Computed values

According to r2SCAN+U, Mn2LiO3 (P1) has a density ρ of 4.64 g/cm3 and a decomposition energy ΔEd (compound minus competing phases) of 32 meV/atom.
At the r2SCAN+rVV10 level, Rh3LaGe2 (P6/mmm) shows a density ρ of 9.47 g/cm3, a decomposition energy ΔEd (compound minus competing phases) of 22 meV/atom, a cohesive energy Ec of 5.86 eV atom⁻¹ and a density of states at the Fermi energy of 0.25 per eV per atom.
According to r2SCAN+rVV10, TeSe (P1) has a density ρ of 5.69 g/cm3, a decomposition energy ΔEd (compound minus competing phases) of 2 meV/atom and a cohesive energy Ec of 2.62 eV atom⁻¹.
According to r2SCAN, Ir6Ca4O19 (I23) has a density ρ of 7.19 g/cm3, a decomposition energy ΔEd (compound minus competing phases) of 36 meV/atom, a cohesive energy Ec of 5.15 eV atom⁻¹ and a density of states at the Fermi energy of 0.19 per eV per atom.